- BaPt2Ga3 (Cmcm): r2SCAN imaginary part of the dielectric constant due to interband transitions at 0.5 eV 51, imaginary part of the dielectric constant due to interband transitions at 0.75 eV 53, imaginary part of the dielectric constant due to interband transitions at 1 eV 40, imaginary part of the dielectric constant due to interband transitions at 1.25 eV 24, imaginary part of the dielectric constant due to interband transitions at 1.5 eV 21, imaginary part of the dielectric constant due to interband transitions at 2 eV 16
- Ba2In15Sn2 (R-3m): r2SCAN imaginary part of the dielectric constant due to interband transitions at 3 eV 7.9, imaginary part of the dielectric constant due to interband transitions at 5 eV 1.7
- SrCa4Ir (Immm): r2SCAN imaginary part of the dielectric constant due to interband transitions at 3 eV 4.0, imaginary part of the dielectric constant due to interband transitions at 5 eV 2.7
- rhombohedral Sc3Hf4TaN8 (R-3m, rhombohedral): r2SCAN imaginary part of the dielectric constant due to interband transitions at 0.5 eV 66, imaginary part of the dielectric constant due to interband transitions at 0.75 eV 72, imaginary part of the dielectric constant due to interband transitions at 1 eV 19, imaginary part of the dielectric constant due to interband transitions at 1.25 eV 8.0, imaginary part of the dielectric constant due to interband transitions at 1.5 eV 4.1, imaginary part of the dielectric constant due to interband transitions at 2 eV 1.4
- cubic Y4Ga12Ge (Im-3m, cubic): r2SCAN imaginary part of the dielectric constant due to interband transitions at 0.5 eV 123, imaginary part of the dielectric constant due to interband transitions at 0.75 eV 69, imaginary part of the dielectric constant due to interband transitions at 1 eV 55, imaginary part of the dielectric constant due to interband transitions at 1.25 eV 61, imaginary part of the dielectric constant due to interband transitions at 1.5 eV 50, imaginary part of the dielectric constant due to interband transitions at 2 eV 30
- monoclinic AgAu8Ga2 (C2/m, monoclinic): r2SCAN imaginary part of the dielectric constant due to interband transitions at 3 eV 7.1, imaginary part of the dielectric constant due to interband transitions at 5 eV 5.0
- monoclinic Hf2NiPd (C2/m, monoclinic): r2SCAN imaginary part of the dielectric constant due to interband transitions at 0.5 eV 73, imaginary part of the dielectric constant due to interband transitions at 0.75 eV 64, imaginary part of the dielectric constant due to interband transitions at 1 eV 44, imaginary part of the dielectric constant due to interband transitions at 1.25 eV 31, imaginary part of the dielectric constant due to interband transitions at 1.5 eV 25, imaginary part of the dielectric constant due to interband transitions at 2 eV 19
- trigonal Hf6O (P-31m, trigonal): r2SCAN imaginary part of the dielectric constant due to interband transitions at 0.5 eV 31, imaginary part of the dielectric constant due to interband transitions at 0.75 eV 43, imaginary part of the dielectric constant due to interband transitions at 1 eV 33, imaginary part of the dielectric constant due to interband transitions at 1.25 eV 27, imaginary part of the dielectric constant due to interband transitions at 1.5 eV 23, imaginary part of the dielectric constant due to interband transitions at 2 eV 21
- tetragonal Hf2MoRu5B2 (P4/mbm, tetragonal): r2SCAN imaginary part of the dielectric constant due to interband transitions at 0.5 eV 5.6, imaginary part of the dielectric constant due to interband transitions at 0.75 eV 9.0, imaginary part of the dielectric constant due to interband transitions at 1 eV 15, imaginary part of the dielectric constant due to interband transitions at 1.25 eV 26, imaginary part of the dielectric constant due to interband transitions at 1.5 eV 36, imaginary part of the dielectric constant due to interband transitions at 2 eV 36
- orthorhombic Sc2GaAl2 (Amm2, orthorhombic): r2SCAN imaginary part of the dielectric constant due to interband transitions at 3 eV 15, imaginary part of the dielectric constant due to interband transitions at 5 eV 10
- monoclinic Ca2Rh3Ir3B4 (P2/m, monoclinic): r2SCAN imaginary part of the dielectric constant due to interband transitions at 0.5 eV 31, imaginary part of the dielectric constant due to interband transitions at 0.75 eV 27, imaginary part of the dielectric constant due to interband transitions at 1 eV 24, imaginary part of the dielectric constant due to interband transitions at 1.25 eV 18, imaginary part of the dielectric constant due to interband transitions at 1.5 eV 15, imaginary part of the dielectric constant due to interband transitions at 2 eV 15
- Mg2ZrPt3 (P-3m1): r2SCAN imaginary part of the dielectric constant due to interband transitions at 3 eV 8.3, imaginary part of the dielectric constant due to interband transitions at 5 eV 8.6
- LaRhSi2 (Cmcm): r2SCAN imaginary part of the dielectric constant due to interband transitions at 0.5 eV 47, imaginary part of the dielectric constant due to interband transitions at 0.75 eV 29, imaginary part of the dielectric constant due to interband transitions at 1 eV 22, imaginary part of the dielectric constant due to interband transitions at 1.25 eV 15, imaginary part of the dielectric constant due to interband transitions at 1.5 eV 13, imaginary part of the dielectric constant due to interband transitions at 2 eV 15
- rhombohedral Pd4Pt2Ag (R-3m, rhombohedral): r2SCAN imaginary part of the dielectric constant due to interband transitions at 3 eV 10, imaginary part of the dielectric constant due to interband transitions at 5 eV 4.5
- hexagonal SrFeAl9 (P6_3/mmc, hexagonal): r2SCAN imaginary part of the dielectric constant due to interband transitions at 3 eV 22, imaginary part of the dielectric constant due to interband transitions at 5 eV 5.9
- δ-WN: r2SCAN imaginary part of the dielectric constant due to interband transitions at 3 eV 6.2, imaginary part of the dielectric constant due to interband transitions at 5 eV 9.6
- NbW4Si10 (I4/mmm): r2SCAN imaginary part of the dielectric constant due to interband transitions at 0.5 eV 12, imaginary part of the dielectric constant due to interband transitions at 0.75 eV 9.3, imaginary part of the dielectric constant due to interband transitions at 1 eV 10, imaginary part of the dielectric constant due to interband transitions at 1.25 eV 7.5, imaginary part of the dielectric constant due to interband transitions at 1.5 eV 7.1, imaginary part of the dielectric constant due to interband transitions at 2 eV 8.4
- tetragonal ordered CaRhGe0.5Si0.5 (P4mm, tetragonal): r2SCAN imaginary part of the dielectric constant due to interband transitions at 0.5 eV 16, imaginary part of the dielectric constant due to interband transitions at 0.75 eV 16, imaginary part of the dielectric constant due to interband transitions at 1 eV 22, imaginary part of the dielectric constant due to interband transitions at 1.25 eV 23, imaginary part of the dielectric constant due to interband transitions at 1.5 eV 17, imaginary part of the dielectric constant due to interband transitions at 2 eV 14
- CaMg4Au2 (P42/mnm): r2SCAN imaginary part of the dielectric constant due to interband transitions at 3 eV 4.9, imaginary part of the dielectric constant due to interband transitions at 5 eV 3.6
- orthorhombic Zr3C2 (Fddd, orthorhombic): r2SCAN imaginary part of the dielectric constant due to interband transitions at 0.5 eV 52, imaginary part of the dielectric constant due to interband transitions at 0.75 eV 28, imaginary part of the dielectric constant due to interband transitions at 1 eV 26, imaginary part of the dielectric constant due to interband transitions at 1.25 eV 20, imaginary part of the dielectric constant due to interband transitions at 1.5 eV 18, imaginary part of the dielectric constant due to interband transitions at 2 eV 14
- tetragonal IrPtGe4 (I4_1/amd, tetragonal): r2SCAN imaginary part of the dielectric constant due to interband transitions at 3 eV 14, imaginary part of the dielectric constant due to interband transitions at 5 eV 10
- tetragonal Ti4CrCo3 (P4/mmm, tetragonal): r2SCAN imaginary part of the dielectric constant due to interband transitions at 3 eV 27, imaginary part of the dielectric constant due to interband transitions at 5 eV 8.7
- cubic Ca2ZnGa (Fm-3m, cubic): r2SCAN imaginary part of the dielectric constant due to interband transitions at 3 eV 6.9, imaginary part of the dielectric constant due to interband transitions at 5 eV 4.7
- monoclinic Au6Ge2Bi (C2/m, monoclinic): r2SCAN imaginary part of the dielectric constant due to interband transitions at 3 eV 8.2, imaginary part of the dielectric constant due to interband transitions at 5 eV 5.3
- Rh5Pt3 (Cmmm): r2SCAN imaginary part of the dielectric constant due to interband transitions at 0.5 eV 115, imaginary part of the dielectric constant due to interband transitions at 0.75 eV 71, imaginary part of the dielectric constant due to interband transitions at 1 eV 56, imaginary part of the dielectric constant due to interband transitions at 1.25 eV 47, imaginary part of the dielectric constant due to interband transitions at 1.5 eV 40, imaginary part of the dielectric constant due to interband transitions at 2 eV 27
- Ti2RuCu (P4/mmm): r2SCAN imaginary part of the dielectric constant due to interband transitions at 0.5 eV 38, imaginary part of the dielectric constant due to interband transitions at 0.75 eV 33, imaginary part of the dielectric constant due to interband transitions at 1 eV 27, imaginary part of the dielectric constant due to interband transitions at 1.25 eV 27, imaginary part of the dielectric constant due to interband transitions at 1.5 eV 24, imaginary part of the dielectric constant due to interband transitions at 2 eV 20
- hexagonal Zr3NiRhAuAl3 (P-6, hexagonal): r2SCAN imaginary part of the dielectric constant due to interband transitions at 3 eV 17, imaginary part of the dielectric constant due to interband transitions at 5 eV 9.4
- CaPt6Ga4 (P-6m2): r2SCAN imaginary part of the dielectric constant due to interband transitions at 0.5 eV 88, imaginary part of the dielectric constant due to interband transitions at 0.75 eV 55, imaginary part of the dielectric constant due to interband transitions at 1 eV 32, imaginary part of the dielectric constant due to interband transitions at 1.25 eV 23, imaginary part of the dielectric constant due to interband transitions at 1.5 eV 25, imaginary part of the dielectric constant due to interband transitions at 2 eV 19
- orthorhombic Ba3Pd3Au2 (Cmcm, orthorhombic): r2SCAN imaginary part of the dielectric constant due to interband transitions at 3 eV 9.7, imaginary part of the dielectric constant due to interband transitions at 5 eV 4.2
- monoclinic MgAu2 (C2/m, monoclinic): r2SCAN imaginary part of the dielectric constant due to interband transitions at 3 eV 4.8, imaginary part of the dielectric constant due to interband transitions at 5 eV 3.9
- tetragonal Ba2Sr4As3O2 (I4/mmm, tetragonal): r2SCAN+rVV10 imaginary part of the dielectric constant due to interband transitions at 3 eV 5.3, imaginary part of the dielectric constant due to interband transitions at 5 eV 6.7
- Mn2ZrAl (Fm-3m): r2SCAN imaginary part of the dielectric constant due to interband transitions at 0.5 eV 54, imaginary part of the dielectric constant due to interband transitions at 0.75 eV 72, imaginary part of the dielectric constant due to interband transitions at 1 eV 34, imaginary part of the dielectric constant due to interband transitions at 1.25 eV 20, imaginary part of the dielectric constant due to interband transitions at 1.5 eV 18, imaginary part of the dielectric constant due to interband transitions at 2 eV 11